DFT results

1. (100)-oriented TiO2/HfO2 superlattice in the rutile structure, 2/2 cation-layer stacking, stress-free Pc structure: r²SCAN+rVV10 (remark: not checked against measurements) effective CN of Hf atoms 6, maximum deviation of hafnium from its ideal crystallographic position 0.08 Å, maximum deviation of oxygen from its ideal crystallographic position 0.13 Å
2. MoP in P-6m2, Al migration by the interstitial mechanism: optB86b-vdW on r²SCAN geometries (remark: not checked against measurements) migration energy in the (001) plane 1.24 eV, Em (3D) 1.29 eV, E_sol of Al at the highest saddle point (μ_Al = E_bulk) 5.83 eV
3. bare (110) face of molybdenum, MoCl5 adsorbed on a full inhibitor layer of 1-hexyne (bound by BuCCH → C6H9* + ½ H2; 5.9 per nm²), less one molecule per cell,, 1.54 nm² supercell: r²SCAN+rVV10 (remark: it binds more strongly between the inhibitors; the adsorbed precursor is ionized, so this holds only at about one per cell) closest approach of the molecule's Cl to any inhibitor H atom 2.61 Å, z-position of the precursor Mo relative to the top heavy atom of the undisturbed layer 1.0 Å, net Bader charge of the adsorbed molecule -0.67 e
4. alpha-quartz SiO2 in P3221, Ga on Si's site, charge -1, atom: O with 1 Si at 1.58 Å and 1 Ga at 1.82 Å, 1.8 Å from the defect: PBEsol ΔSCF on r²SCAN geometries (remark: such values missed their lab check) ΔBE(O 1s) vs. defect-free bulk -2.26 eV
5. a-In-Ga-O (cation ratio In:Ga = 1:1), O atom (neighbours Ga at 1.84 Å (which has 5 O), In at 2.10 Å (5 O), In at 2.14 Å (6 O)), defect-free, melt-quenched sample 2: LAK ΔSCF on r²SCAN geometries (remark: not checked against measurements; a learned potential made the glass) oxygen 1s core-level binding energy minus its mean value in the film without defects 0.13 eV
6. Al7BN8 in Cm, no. 8, substitutional Mo on the Al site (Mo(Al)), ordered-alloy cell, site 4b, N coordination number 4, mean interatomic distance to these N atoms 1.90 Å: r²SCAN with HSE06 band edges ZPL energy for electron capture by the +2 charge state 2.81 eV, E_rel (e⁻ capture at q = +2) 0.73 eV, average phonon energy for electron capture in charge state +2 84 meV, classical electron capture barrier ΔEb (initial charge +2) 1.47 eV, emission bandwidth at 300 K for electron capture by a center of charge +2 0.61 eV
7. the fcc Cu(111) / Nb-terminated A15 Nb3Al(001) junction, listed from the bottom up, matched at 15:3 surface cells, strained by up to 1.7%, each crystal's close-packed rows turned from the last one's by 16°: r2SCAN (remark: an idealized interface) interlayer spacing between the lower Cu and the upper Nb3Al 0.77 Å, nearest-neighbour Cu–Al distance from the lower Cu to the upper Nb3Al 2.47 Å, nearest-neighbour Cu–Nb distance from the lower Cu to the upper Nb3Al 2.52 Å
8. interstitial H near the orthorhombic Hf0.5Zr0.5O2(100)/amorphous SiO2 interface, z = 2.7 Å into a-SiO2 (z = 0 at interface 2), nearest bonded atoms 1 O at q = +1, 1 Si and 1 Zr at q = -1: HSE06 (remark: one site in one model; one charge is only metastable; this method missed its lab check) position of the +1/0 level above the valence-band top of orthorhombic Hf0.5Zr0.5O2 6.54 eV, transition level below conduction band of orthorhombic Hf0.5Zr0.5O2 (+1/0) -0.97 eV, thermodynamic transition level ε(+1/0) relative to the valence band maximum of amorphous SiO2 7.06 eV, (+1/0) charge transition level below the CBM of amorphous SiO2 0.42 eV